First-principles data

orthorhombic CuCoTiO4 [Imma, #74], -1.5% (001) biaxial strain
functional: DFT-PBEsol
calculated smallest direct gap: 0.572 eV

trigonal LaBiGa2O6 [P-3m1, #164], same cell size and shape as LaBiAl2O6
functional: PBEsol0
calculated smallest direct gap: 4.547 eV

InAl5P6 [Pmm2]
functional: HSE06@PBE
calculated smallest direct gap: 2.130 eV

rhombohedral YGaN2 [R-3m, #166]
functional: DFT-PBE
calculated smallest direct gap: 1.673 eV

monoclinic InScO3 [C2/m, #12]
functional: DFT-HSE06
calculated smallest direct gap: 4.641 eV

W3MoS4Se4 [P3m1], -3% biaxial strain in the (0001) plane
functional: GFN1-xTB (tight binding)
calculated smallest direct gap: 1.392 eV

triclinic ordered KLi4Ta0.5Nb0.5O5 [P1, #1], ε_biax = +1.6% in the (010) plane, all other strains zero
functional: DFT (LDA)
calculated smallest direct gap: 4.140 eV

trigonal BAl2N3 [P3m1, #156]
functional: HSE06@PBE
calculated smallest direct gap: 5.434 eV

zincblende GaP [F-43m, #216]
functional: GW (G0W0 from PBE)
calculated smallest direct gap: 2.406 eV
experimental value: smallest direct gap = 2.78 eV (298 K, at zone centre)

tetragonal ZrO2 [P4_2/nmc, #137]
functional: GW (G0W0 from PBE)
calculated smallest direct gap: 5.698 eV
experimental value: ZrO2 (tetragonal, P42/nmc): smallest direct gap = 5.87 eV (film, nanostructure, 5 nm layers in Al2O3 nanolaminate, Al2O3 absorption subtracted, optical transmission and reflection)

monoclinic Ag6GeCrS8 [Pm, #6], -2% (010) biaxial strain
functional: DFT-HSE06
calculated smallest direct gap: 1.060 eV

Ba2SrZr2SnO9 [P3m1], at 4 GPa
functional: DFT-PBE
calculated smallest direct gap: 4.160 eV